With PBEsol on rescaled RPBE geometries, we obtain for an interstitial I atom in Ni (Fm-3m, #225) (ferromagnetic, I takes a site of Ni and pushes that atom out, under 1 bar of I2, if no compound forms) (remark: not checked against measurements; the lowest interstitial has a host atom off its site, which may take a high barrier to reach; in the undisturbed crystal it would dissolve less, bind to vacancies more strongly and perhaps move faster; the small cell strains the interstitial, raising its energy) a log10 of the equilibrium concentration of dissolved I in atoms per host atom at 100 °C of -92.8, a log10 of the equilibrium concentration of dissolved I in atoms per host atom at 400 °C of -52.9 and a log10 of the equilibrium concentration of dissolved I in atoms per host atom at 800 °C of -34.3.
Calculations on Ga on Sn's site next to In on Sn's site in rutile SnO2 (P42/mnm) (charge -1, spin 1/2, about Cs symmetry, nucleus: Sn with 6 O at 2.06 to 2.08 Å, 4.79 Å from the atom with the most spin, mean of 2 alike) with PBEsol on HSE06 geometries (remark: the isotropic part lacks core polarization) yield a Fermi contact term of the ¹¹⁹Sn hyperfine interaction of 19.4 MHz and a ¹¹⁹Sn dipolar hyperfine coupling T (A∥ = a$_{iso}$ + 2T) of -0.40 MHz.
With DFT-HSE06, we obtain for a defect pair of a substitutional Sn dopant and a substitutional Zn dopant in diamond cubic Si (total magnetic moment 1 μB for q = -1 and 0 μB for q = -2) (remark: such barriers missed their lab check, and real ones can be far lower) an electron capture barrier E$_{b}$ (classical, CCD, initial charge state q = -1) of 0.01 eV, a Marcus barrier for electron capture in charge state -1 of 0.01 eV and a Marcus barrier height for hole trapping at the defect with charge -2 of 1.14 eV.
Calculations on a Ga atom (bonded to 4 O; 3.60 Å from the defect) at an O vacancy (charge 0; the missing O was bonded to 2 In, 1 Ga and 1 Zn; nearest metals In at 1.7 Å, Ga at 1.8 Å, In at 2.7 Å, Zn at 2.7 Å and Ga at 3.6 Å) in amorphous mixed oxide of indium, gallium and zinc in the atomic proportions 3:1:2 with HSE06 on r²SCAN geometries (remark: such values missed their lab check; a learned potential made the glass) yield a C_Q(⁷¹Ga) of 21.8 MHz.
With PBEsol ΔSCF on r²SCAN+rVV10 geometries, we obtain for a surface Hf atom (bonded to 6 O, and to F of the adsorbate; 1.1 Å below the adsorbate-free surface's top heavy atom; one of 3 alike) beside reacted TaF5 (split into F4Ta (on Hf and O) and F (on Hf)) on bare monoclinic HfO2(-111) (coverage 0.76 per nm²) (remark: its lab check passed, but had no case like this; its calibration, in a metal, may not carry over; other products may be lower; less sure for a transition metal in a compound) a binding energy E$_{b}$ of the hafnium 4f7/2 level with respect to the vacuum level of the surface without adsorbates (calibrated to one measured line) of 21.29 eV.
Calculations on the gas-phase protonolysis TS for BCl(OH)$_{2}$ + H$_{2}$O → B(OH)$_{3}$ + HCl (singlet-state reaction) with ωB97X-D3(BJ) yield an incipient H–Cl bond distance of 1.75 Å and a Mayer bond order of the forming H-Cl bond of 0.36.
Calculations on the gas-phase abstraction NbH3Cp2 + Cl → NbH2Cp2 + HCl with ωB97X-D3(BJ) yield a distance between the newly bonded Cl and H atoms in the second product of 1.28 Å, a Mayer bond order between the newly bonded Cl and H atoms in the second product of 0.99 and a Hirshfeld partial charge q(Cl) in the second product of -0.13 e.
With r²SCAN+rVV10, we obtain for GaN(10-10) (initially clean) + 4.1 HBr(ads) per nm² (surface unit cell of 0.99 nm²) (remark: from a provisional projection) a mean ICOHP for Br-Ga pairs where the added Br binds to 1 Ga of -6.37 eV and an average covalent bond order ICOBI between Br and Ga for newly added Br bonded to 1 Ga of 0.89.